formula, symmetry, functional, shear modulus [GPa], Young's modulus [GPa]
HfZr2Rh3, P-3m1, r2SCAN, 17, 48